When tetragonal AlRhO4 (I4_1md, No. 109) is calculated with r²SCAN, the Al-3p N(EF) per eV per Al atom is 0.005, the Rh-4d N(EF) per eV per Rh atom is 0.34 and the O-2p N(EF) per eV per O atom is 0.13.
When Tl4Y3UTe8 (R-3m) is calculated with r2SCAN+rVV10, the mean Bader charge on thallium atoms is 0.50 e, the mean Bader charge on yttrium atoms is 1.85 e, the mean Bader charge on uranium atoms is 1.68 e and the mean Bader charge on tellurium atoms is -1.15 e.
We ran r²SCAN on trigonal Ba10(PO4)6S (P-3, No. 147) and found that its mean Bader charge on barium atoms is 1.65 e, its mean Bader charge on phosphorus atoms is 3.85 e, its mean Bader charge on oxygen atoms is -1.59 e and its mean Bader charge on sulfur atoms is -1.44 e.
When Y2Zn3Si (Pmc21) is calculated with r²SCAN, the E_form is -0.58 eV atom⁻¹.
When RbNd2CuS4 (Cmcm) is calculated with r²SCAN, the shear modulus of elasticity is 30.1 GPa, the Young's modulus is 75.8 GPa, the Poisson coefficient is 0.26, the ρ is 4.64 g/cm3, the bulk modulus (K) is 52.8 GPa and the universal anisotropy factor AU is 0.30.
When tetragonal ScCoNiP2 (I-4m2, No. 119) is calculated with r²SCAN, the CIE L* is 76, the a* is 3, the CIELAB b* (+ yellow, − blue) is 2 and the chroma in the CIE L*a*b* colour space is 3.
We ran r2SCAN+U shifted to the HSE06 gap on ErNiO3 (P21/c) and found that its refractive index in the long-wavelength limit is 3.24, its ε∞ is 10.5, its optical constant n at 589 nm is 2.36, its zero-frequency electronic birefringence Δn(0) is 0.171, its birefringence at 589 nm is 0.192 and its photon energy at which the direct absorption coefficient reaches 1 μm⁻¹ is 1.35 eV.
When monoclinic CeYCl3 (C2/m, No. 12) is calculated with r2SCAN+U shifted to the HSE06 gap, the calculated E_onset − Eg is 0.09 eV, the photon energy at which the direct absorption coefficient reaches 10 μm⁻¹ is 1.27 eV, the direct absorption coefficient at 589 nm is 37 per μm and the limiting efficiency of a 0.5-micrometre-thick solar cell based on the direct absorption spectrum is 30.5 %.
We ran r²SCAN on YSc4Ag5 (P4/mmm) and found that its real part of the dielectric function at 633 nm is -2.4 and its ε2 at 633 nm is 6.8.
When monoclinic CsRbAuSb (P2_1/m, No. 11) is calculated with r2SCAN+rVV10, the effective mass of electrons is 0.52 m₀.
We ran r²SCAN on SrCoPdAl5 (Imm2) and found that its Im ε_inter at ħω = 0.5 eV is 55, its Im ε_inter at ħω = 0.75 eV is 48, its Im ε_inter at ħω = 1 eV is 38, its Im ε_inter at ħω = 1.25 eV is 24, its Im ε_inter at ħω = 1.5 eV is 16 and its Im ε_inter at ħω = 2 eV is 17.
When monoclinic NaI2 (C2/c, No. 15) is calculated with r2SCAN+rVV10, the modulus of the iodine nuclear quadrupole coupling e²Qq/h is 1095 MHz and the highest zero-field quadrupole resonance frequency of the I nuclei is 328 MHz.